DFT results

compound, system, functional, remark, C_Q (e²qQ/h) of ⁶⁷Zn [MHz], EFG tensor asymmetry
non-crystalline InGaZnO4, "Zn atom (bonded to 3 O; to 4 O without the defect; 2.61 Å from the defect) at an O vacancy holding one H (charge +1; as H on metal; the missing O was bonded to 2 In and 1 Zn; nearest metals In at 2.0 Å, In at 2.2 Å, Zn at 2.6 Å, Ga at 3.4 Å and Ga at 3.6 Å)", r2SCAN meta-GGA, such values missed their lab check; a learned potential made the glass; includes a lasting rearrangement of the glass, 52.7, 0.27